DFT results

1. amorphous In-Zn oxide (In:Zn = 1:1), O atom (bonded to 1 In and 3 Zn; 3.78 Å from the defect) at an O vacancy holding two H (charge +2; as one H on metal and a hydroxyl; the missing O was bonded to 4 In; nearest metals In at 1.9 Å, In at 2.2 Å, In at 2.3 Å, In at 2.3 Å and Zn at 3.5 Å): DFT-r2SCAN (remark: not checked against measurements; a learned potential made the glass; without the cell's charged background, about 0.2 eV higher per unit of positive charge; with the core hole its sign may differ) initial-state O 1s core-level shift (CLS) from the mean O binding energy in the defect-free film -0.16 eV, initial-state oxygen 1s core-electron binding energy minus that of the same atom without the defect 0.26 eV
2. low-density amorphous structure of InGaZnO4 at 5.53 grams per cubic centimetre, O atom (bonded to 2 In and 1 Ga; 2.61 Å from the defect) at interstitial H (charge -1; as a hydroxyl; nearest metals In at 2.5 Å, Ga at 2.5 Å, Ga at 2.6 Å, Zn at 2.6 Å and In at 3.1 Å): DFT-r2SCAN (remark: not checked against measurements; a learned potential made the glass; metals trap two of the electrons, and in HSE06 such forms are almost never as stable as charge +1; includes a lasting rearrangement of the glass; without the cell's charged background, about 0.2 eV higher per unit of positive charge; with the core hole its sign may differ) initial-state O 1s core-level shift (CLS) from the mean O binding energy in the defect-free film -0.24 eV, initial-state oxygen 1s core-electron binding energy minus that of the same atom without the defect -0.34 eV
3. a-In–Ga–Zn–O with cation ratio In:Ga:Zn = 2:1:3, O atom (bonded to 1 In, 2 Ga and 1 Zn; 2.90 Å from the defect) at an O vacancy (charge 0; the missing O was bonded to 2 In and 1 Zn; nearest metals Zn at 1.7 Å, In at 1.9 Å, In at 2.1 Å, In at 3.3 Å and Zn at 3.5 Å): DFT-r2SCAN (remark: not checked against measurements; a learned potential made the glass; it may ionize in a larger cell; with the core hole its sign may differ) initial-state O 1s core-level shift (CLS) from the mean O binding energy in the defect-free film 0.48 eV, initial-state oxygen 1s core-electron binding energy minus that of the same atom without the defect 0.03 eV
4. a-In–Ga–Zn–O with cation ratio In:Ga:Zn = 4:2:3, O atom (bonded to 2 In, 1 Ga and 1 Zn; 3.26 Å from the defect) at an O vacancy (charge 0; the missing O was bonded to 3 In and 1 Zn; nearest metals Zn at 1.8 Å, In at 2.1 Å, In at 2.6 Å, In at 2.7 Å and Ga at 3.1 Å): DFT-r2SCAN (remark: not checked against measurements; a learned potential made the glass; with the core hole its sign may differ) initial-state O 1s core-level shift (CLS) from the mean O binding energy in the defect-free film 0.61 eV, initial-state oxygen 1s core-electron binding energy minus that of the same atom without the defect 0.17 eV
5. amorphous In2O3 (a-In2O3), O atom (bonded to 4 In; 3.96 Å from the defect) at an O vacancy (charge +2; the missing O was bonded to 4 In; nearest metals In at 1.9 Å, In at 2.3 Å, In at 2.6 Å, In at 2.8 Å and In at 3.0 Å): DFT-r2SCAN (remark: not checked against measurements; a learned potential made the glass; without the cell's charged background, about 0.2 eV higher per unit of positive charge; with the core hole its sign may differ) initial-state O 1s core-level shift (CLS) from the mean O binding energy in the defect-free film 0.66 eV, initial-state oxygen 1s core-electron binding energy minus that of the same atom without the defect 0.15 eV
6. a-In–Ga–Zn–O with cation ratio In:Ga:Zn = 1:4:1, O atom (bonded to 4 Ga; to 3 Ga without the defect; 3.33 Å from the defect) at interstitial H (charge -1; as a hydroxyl; nearest metals Ga at 2.4 Å, Ga at 2.4 Å, Ga at 2.4 Å, Ga at 2.5 Å and Ga at 2.8 Å): DFT-r2SCAN (remark: not checked against measurements; a learned potential made the glass; it may ionize in a larger cell; metals trap two of the electrons, and in HSE06 such forms are almost never as stable as charge +1; without the cell's charged background, about 0.2 eV higher per unit of positive charge; with the core hole its sign may differ) initial-state O 1s core-level shift (CLS) from the mean O binding energy in the defect-free film 0.10 eV, initial-state oxygen 1s core-electron binding energy minus that of the same atom without the defect -0.12 eV
7. amorphous Ga2O3 (a-Ga2O3), O atom (bonded to 3 Ga; 3.72 Å from the defect) at an O vacancy holding one H (charge +1; as H on metal; the missing O was bonded to 3 Ga; nearest metals Ga at 1.7 Å, Ga at 1.8 Å, Ga at 2.4 Å, Ga at 3.0 Å and Ga at 3.1 Å): DFT-r2SCAN (remark: not checked against measurements; a learned potential made the glass; includes a lasting rearrangement of the glass; without the cell's charged background, about 0.2 eV higher per unit of positive charge; with the core hole its sign may differ) initial-state O 1s core-level shift (CLS) from the mean O binding energy in the defect-free film -0.61 eV, initial-state oxygen 1s core-electron binding energy minus that of the same atom without the defect -0.08 eV
8. a-In–Ga–Zn–O with cation ratio In:Ga:Zn = 2:1:2, O atom (bonded to 2 In and 2 Ga; 3.21 Å from the defect) at interstitial H (charge +1; as a hydroxyl; nearest metals In at 2.5 Å, Zn at 2.7 Å, In at 2.8 Å, Ga at 2.9 Å and In at 3.1 Å): DFT-r2SCAN (remark: not checked against measurements; a learned potential made the glass; without the cell's charged background, about 0.2 eV higher per unit of positive charge; with the core hole its sign may differ) initial-state O 1s core-level shift (CLS) from the mean O binding energy in the defect-free film -0.02 eV, initial-state oxygen 1s core-electron binding energy minus that of the same atom without the defect 0.08 eV
9. a-In–Ga–Zn–O with cation ratio In:Ga:Zn = 2:2:1, O atom (bonded to 1 In, 1 Ga and 1 Zn; 2.76 Å from the defect) at interstitial H (charge +1; as a hydroxyl; nearest metals Zn at 2.4 Å, Zn at 2.4 Å, In at 2.7 Å, In at 3.4 Å and Ga at 3.5 Å): DFT-r2SCAN (remark: not checked against measurements; a learned potential made the glass; without the cell's charged background, about 0.2 eV higher per unit of positive charge; with the core hole its sign may differ) initial-state O 1s core-level shift (CLS) from the mean O binding energy in the defect-free film -0.11 eV, initial-state oxygen 1s core-electron binding energy minus that of the same atom without the defect 0.01 eV
10. a-In–Ga–Zn–O with cation ratio In:Ga:Zn = 2:3:1, O atom (neighbours Ga at 1.85 Å (which has 4 O), In at 2.09 Å (5 O), In at 2.17 Å (5 O); 2.74 Å from the defect) at an O vacancy holding one H (charge -1; as H on metal; the missing O was bonded to 2 In, 1 Ga and 1 Zn; nearest metals In at 1.5 Å, In at 1.8 Å, In at 2.6 Å, In at 2.8 Å and Ga at 3.4 Å): DFT-r2SCAN (remark: not checked against measurements; a learned potential made the glass; metals trap two of the electrons, and in HSE06 such forms are almost never as stable as charge +1; without the cell's charged background, about 0.2 eV higher per unit of positive charge; with the core hole its sign may differ) initial-state O 1s core-level shift (CLS) from the mean O binding energy in the defect-free film 0.45 eV, initial-state oxygen 1s core-electron binding energy minus that of the same atom without the defect 0.72 eV
11. a-In–Ga–Zn–O with cation ratio In:Ga:Zn = 1:1:2, O atom (neighbours Zn at 1.84 Å (which has 3 O), Zn at 1.95 Å (4 O), Zn at 2.16 Å (5 O), In at 2.21 Å (6 O)), defect-free quenched configuration #1: DFT-r2SCAN (remark: not checked against measurements; a learned potential made the glass) initial-state O 1s core-level shift (CLS) from the mean O binding energy in the defect-free film -0.35 eV
12. amorphous In-Ga-Zn oxide (In:Ga:Zn = 5:1:6), O atom (bonded to 1 In and 3 Zn; 3.51 Å from the defect) at an O vacancy holding one H (charge -1; as H on metal; the missing O was bonded to 1 In, 1 Ga and 2 Zn; nearest metals Zn at 1.9 Å, Ga at 1.9 Å, In at 2.2 Å, Zn at 2.3 Å and Zn at 3.4 Å): DFT-r2SCAN (remark: not checked against measurements; a learned potential made the glass; it may ionize in a larger cell; metals trap two of the electrons, and in HSE06 such forms are almost never as stable as charge +1; without the cell's charged background, about 0.2 eV higher per unit of positive charge; with the core hole its sign may differ) initial-state O 1s core-level shift (CLS) from the mean O binding energy in the defect-free film -0.22 eV, initial-state oxygen 1s core-electron binding energy minus that of the same atom without the defect -0.20 eV